{"compound": "Al segregated at the Σ5 (310)[001] symmetric tilt grain boundary in fcc Ir", "system": "substituting on the most compressed Ir site, one solute atom per 0.94 nm²", "method": "DFT (r2SCAN)", "remark": "this method missed its lab check", "energy of the segregated solute minus that of the solute on a substitutional site in bulk Ir [eV]": -0.08}